Calculated properties

## (Ca, Ge)-codoped w-AlN with Ca on 16.7% and Ge on 16.7% of cation sites, σ = 0, single SQS configuration, Al<sub>32</sub>Ca<sub>8</sub>Ge<sub>8</sub>N<sub>48</sub>
LDA results
remark: the same calculation in r2SCAN+rVV10 missed its lab check
kt²: 6.0 %

## gas-phase reaction W(NtBu)2Me2 → W(NtBu)2Me + Me
ωB97M(2)//PBE0-D3(BJ) results
BDE_298: 334.7 kJ mol⁻¹

## Ti(C<sub>6</sub>H<sub>6</sub>)* → Ti* + C<sub>6</sub>H<sub>6</sub>* on the Al-terminated (110) surface of Al<sub>3</sub>Ti
optB88-vdW//rev-vdW-DF2 results
remark: the same calculation in rev-vdW-DF2 missed its lab check; the saddle has no imaginary mode on a rigid slab
transition-state energy relative to the adsorbed reactant: 2.16 eV

## clean (110) surface of molybdenum, reaction [C4H9S]* + MoOF4 → F* + [C4H9S]MoOF3* at a full inhibitor layer of butanethiol (bound by BuSH → C4H9S* + ½ H2; 5.9 per nm²), less one molecule per cell,, 1.54 nm² supercell, gas pressure 10 Pa
transition-state theory on r2SCAN+rVV10 results
remark: not checked against measurements; a structure isn't fully relaxed; from a constrained structure, not a true saddle; the top may be a constrained point on the way into the layer; with estimated vibrations
base-10 logarithm of the reverse rate coefficient in s⁻¹ at 400 °C: -0.6
log10 of the reaction probability at 400 °C: 0.0

## bare Ru(0001), C atom (in C2H5; bonded to 2 H and C, and to 3 Ru of the surface) of reacted GaEt3 (split into C2H5Ga (on Ru) and 2 × C2H5 (on Ru)), coverage 0.99 per nm²
RPBE ΔSCF on r2SCAN+rVV10 geometries results
remark: its lab check passed, but had no case like this; other products may be lower
C 1s core-level binding energy relative to E<sub>F</sub> (calibrated against one experimental peak): 284.51 eV

## otherwise H-covered Si(110), reaction AsH3(g) → AsH2* + H* (dissociative adsorption) at two top atoms that surface each other across a trough (bare Si and bare Si), 1.25 nm² cell
r2SCAN+rVV10 results
product-state bond length of the newly formed As–Si bond: 2.40 Å
product-state bond length of the newly formed H–Si bond: 1.49 Å

## amorphous 1:1:2 indium-gallium-zinc oxide, In atom (bonded to 5 O at 2.03 to 2.27 Å), quenched sample no. 2, free of defects
HSE06 on r2SCAN geometries results
remark: such values missed their lab check, which had only other elements; a learned potential made the glass
¹¹⁵In quadrupole coupling C_Q (eQV_zz/h): 323 MHz

## gaseous La(SiH3)3, name: tris(silyl)lanthanum
binary-encounter-Bethe (BEB) theory on Hartree-Fock orbitals with an ωB97M-V threshold results
remark: not checked against measurements; Hartree-Fock's electronic state may differ from DFT's
Maxwellian electron-impact ionization rate coefficient at T<sub>e</sub> = 2 eV: 1.5e-15 m³/s
Maxwellian electron-impact ionization rate coefficient at T<sub>e</sub> = 3 eV: 9e-15 m³/s
Maxwellian electron-impact ionization rate coefficient at T<sub>e</sub> = 5 eV: 4.5e-14 m³/s
Maxwellian electron-impact ionization rate coefficient at T<sub>e</sub> = 10 eV: 1.9e-13 m³/s